Simulation summary

| Compound | Symmetry | Case | Functional | Remark | Result |
|---|---|---|---|---|---|
| HfS2 | - | sheet | PBE | - | cell length a 3.542 Å; mean NN distance 2.578 Å; height difference Δz between the highest and lowest atoms 3.138 Å; average distance d_avg from Hf to the 6 nearest atoms 2.578 Å |
| Al2PAs | R3m | - | PBEsol | - | heat of formation -0.50 eV per atom |
| rock salt yttrium monoantimonide | Fm-3m | (001) surface, 18.3 Å thick film | PBEsol | - | surface energy 0.63 J m⁻² |
| In2AlAs2Sb | P3m1 | (11-20) surface, 4.3 Å thick film | HSE06 | - | theoretical minimum direct band gap 2.325 eV |
| Cd5S2Se2Te | I-4m2 | (100) surface, 6.5 Å thick film | HSEsol | - | theoretical minimum direct band gap 1.993 eV |
| cubic SrF2 | Fm-3m | (111) surface, 10.0 Å film | PBEsol+D3(BJ) | - | theoretical bandgap energy 6.86 eV |
| B20 iron monosilicide | - | (001) surface, 8.9 Å thick film | PBE | doubtful | surface energy 2.36 J m⁻² |
| BiSbSeTe2 | P-1 | neutral Se vacancy defect (VSe), calculated in a cell of 30 atoms | optB88-vdW | - | theoretical HOMO-LUMO energy gap ΔE_HL 0.054 eV |
| BiTeI (bismuth tellurium iodide) | P63mc | - | PBE+D3(BJ) | - | average volume per atom 37.1 Å³ per atom |
| TiMoSe2Te2 | P3m1 | neutral Ti vacancy defect (VTi), calculated in a cell of 24 atoms | LDA | - | density of states N(E) averaged over approximately E_F ± 0.4 eV 0.333 states/eV per atom |
| W2MoS3Se3 | Cm | sheet, 1 layer | optB86b-vdW | doubtful | electron affinity χ 3.75 eV |
| CdCl2-type cobalt dichloride | R-3m | 2D sheet, number of layers: 5 | rVV10 | - | ionisation energy 6.59 eV |
| MgBi | P-6m2 | (11-20) surface, 7.3 Å thick film | PBEsol | - | surface energy 0.38 J m⁻² |
| Mn6CuAlC2 | P4/mmm | - | r2SCAN | - | density of states N(E) averaged over approximately E_F ± 0.4 eV 0.571 states/eV per atom; electron spin polarization in an energy window around E_F -24.40 %; maximum site-projected spin moment 2.723 Bohr magnetons |
| ZnI2 | P42/nmc | sheet, 2 layers | SCAN | - | electron affinity χ 3.22 eV |
| CdI2-type iron dibromide | P-3m1 | 2D sheet, 1 ML | LDA | - | density of states N(E) averaged over approximately E_F ± 0.2 eV 1.004 states/eV per atom; electron spin polarization in an energy window around E_F -100 %; maximum site-projected spin moment 3.342 Bohr magnetons |
| ZnInAl3 | P-1 | - | PBE | - | density of states N(E) averaged over approximately E_F ± 0.4 eV 0.394 states/eV per atom |
| PbMnCl2I2 | P2/m | 2D sheet, number of layers: 2 | PBE+D3(BJ) | - | electron affinity χ 4.08 eV |
| MoGe | P6/mmm | (10-10) surface, 6.2 Å film | PBEsol | doubtful: it includes the strain energy of another functional's geometry | surface energy 2.02 J m⁻² |
| In5Al3P7As | Cm | Pb atom occupying an In lattice site (PbIn) (site 1 of 4), dopant: Pb, 20% | HSEsol | - | theoretical largest E_g near the Fermi energy 0.654 eV; theoretical HOMO-LUMO energy gap ΔE_HL 0.000 eV |
| K4CuAlF8 | C2/m | O atom occupying a F lattice site (OF) (site 5 of 5), dopant: O, 6.25% | PBEsol | doubtful | theoretical largest E_g near the Fermi energy 2.083 eV |
| In3Ga2P3As2 | R3m | - | r2SCAN | doubtful: it includes the strain energy of another functional's geometry | heat of formation -0.39 eV per atom |
| BaAl4 | I4/mmm | (100) surface, 11.3 Å thick film | PBEsol | - | mean NN distance 2.832 Å; slab thickness between the outermost nuclei 9.251 Å; separation of the closest pair of atoms 2.643 Å |
| RbSn2AsBr2 | P-6m2 | S substituting for Br, 1 in 8 | LDA | doubtful | net spin magnetisation per cell 0.002 Bohr magnetons; maximum site-projected spin moment 0.000 Bohr magnetons |